Computed values

With DFT (PBEsol), we obtain for scandium tantalate (ScTaO4) (I-4m2, No. 119) a mean electron mass of 0.47 electron masses. With DFT-LDA, we obtain for Lu4S4TeSe (C2/m, No. 12) a mean electron mass of 0.34 electron masses. Calculations on RbBeP (P-6m2, No. 187) with mTASK yield a mean electron mass of 0.47 electron masses. With DFT (PBEsol), we obtain for Co4P4Se3S (R3, No. 146) a mean electron mass of 2.05 electron masses. Calculations on Cs2MgI4 (I4/mmm, No. 139) with BLYP yield a mean electron mass of 0.44 electron masses. With r2SCAN+D4, we obtain for Al2S2Te (I4_1md, No. 109) a mean electron mass of 0.46 electron masses. Calculations on InAlTe3 (Cc, No. 9) with r2SCAN meta-GGA yield a mean electron mass of 0.27 electron masses. Calculations on Na2Mg2AsSb (P4mm, No. 99) with optPBE-vdW yield a mean electron mass of 0.14 electron masses. With r2SCAN meta-GGA, we obtain for PbGeSeTe (R3m, No. 160) a mean electron mass of 0.21 electron masses. With DFT (PBEsol), we obtain for MgCdHgZnTe4 (Pm) a mean electron mass of 0.07 electron masses. With rVV10, we obtain for H2AlCl5 (P1, No. 1) a mean electron mass of 0.48 electron masses. Calculations on Ca4GeS5 (I4, No. 79) with r2SCAN meta-GGA (remark: doubtful) yield a mean electron mass of 0.46 electron masses.